Calculated properties

OsSbS (Pbca)
functional: a fit to the RPA's screening (on r2SCAN's bands)
screening parameter: 1.41 Å⁻¹

SnSrF₆ (R-3, rhombohedral)
functional: a fit to the RPA's screening (on r2SCAN's bands)
screening parameter: 1.48 Å⁻¹

Sr3Mg5Se8 (R-3m)
functional: a fit to the RPA's screening (on r2SCAN's bands)
screening parameter: 1.22 Å⁻¹

Si2ON2 (Cmc21)
functional: a fit to the RPA's screening (on r2SCAN's bands)
screening parameter: 1.39 Å⁻¹